Within r2SCAN+rVV10, Rb₃Cu₂PuCl₉ (C2/m, no. 12) is found to have a Cu–Cl nearest-neighbor distance of 2.36 Å, a Pu–Cl nearest-neighbor distance of 2.65 Å and a Rb–Cl nearest-neighbor distance of 3.35 Å. Within r2SCAN+U, MgFe₃(PO₄)₃ (P1, no. 1) is found to have a P–O nearest-neighbor distance of 1.52 Å, a Fe–O nearest-neighbor distance of 1.83 Å and a Mg–O nearest-neighbor distance of 1.97 Å. Within DFT (r2SCAN), ScHf₃Mo₈ (R3m, no. 160) (remark: metallic, and in good metals electrons carry most of the heat) is found to have a bulk modulus divided by modulus of rigidity of 2.85, a longitudinal sound velocity of 5.27 km/s, a transverse sound velocity of 2.58 km/s, a Debye-averaged speed of sound of 2.89 km/s, a Debye temperature θD of 329 K and a minimum lattice contribution to the thermal conductivity of 0.85 W/(m·K). Within DFT (r2SCAN), Ba₃Ga₂Al₃ (Cmcm, no. 63) is found to have a number of 3p electrons per aluminum atom in filled states of 2.5 and a centre of gravity of the occupied Al 3p states with respect to the Fermi energy of -2.04 eV. YPdPtSi₂ (P4/nmm, no. 129) was studied in DFT (r2SCAN), where its number of 3p electrons per silicon atom in filled states equals 2.9 and its centre of gravity of the occupied Si 3p states with respect to the Fermi energy equals -3.99 eV. Within r2SCAN+rVV10, LaInTe₂ (R3m, no. 160) is found to have a theoretical band gap of 0.65 eV. Within hybrid DFT (HSE06), C₂₀H₁₁ClN₂O₃ (P1̄, no. 2) is found to have a theoretical band gap of 1.66 eV. PdSc₇Br₁₂ (R3̄, no. 148) was studied in r2SCAN+rVV10, where its formation energy equals -1.68 eV per atom. Within r2SCAN+U, Sr₂LaNpO₆ (P2₁/c, no. 14) is found to have a Vzz at the Sr nucleus of -6.33 ×10²¹ V/m², an asymmetry parameter η of the Sr EFG tensor of 0.55, a Sr quadrupolar coupling magnitude of 46.7 MHz, a highest zero-field quadrupole resonance frequency of the Sr nuclei of 7.59 MHz, a Vzz at the La nucleus of 6.95 ×10²¹ V/m² and an asymmetry parameter η of the La EFG tensor of 0.80. Within DFT (r2SCAN), Sc2NiAl4Si2 (I4/mmm) is found to have an average Bader charge of Sc of 1.45 e, an average Bader charge of Ni of -4.30 e, an average Bader charge of Al of 1.60 e and an average Bader charge of Si of -2.51 e. Within r2SCAN+rVV10, RaSb2F12 (C2) is found to have a ΔE(VB1–VB2) of 0.03 eV. Y₂Pt₈B (Amm2, no. 38) was studied in DFT (r2SCAN), where its Pt–B nearest-neighbor distance equals 2.03 Å, its closest Pt–Pt contact distance equals 2.65 Å and its Y–Pt nearest-neighbor distance equals 2.95 Å. Within DFT (r2SCAN), Yb₅Pt₂ (C2/c, no. 15) is found to have an average Bader charge of Yb of 1.00 e and an average Bader charge of Pt of -2.51 e. Within DFT (r2SCAN), Mg3Co2Si (Fd-3m) is found to have an average atomic basin volume of magnesium from Bader analysis of 7.0 Å³, an average atomic basin volume of cobalt from Bader analysis of 25.1 Å³ and an average atomic basin volume of silicon from Bader analysis of 18.0 Å³. Ge₄SiS₆ (Cc, no. 9) was studied in r2SCAN+rVV10, where its effective mass of electrons equals 1.10 mₑ. Within r2SCAN+rVV10, C₈H₆CuN₃ (P2₁/c, no. 14) is found to have an E_above_hull of 205 meV atom⁻¹, an atomisation energy per atom of 5.20 eV per atom and a crystallographic density Dx of 2.03 g/cm^3.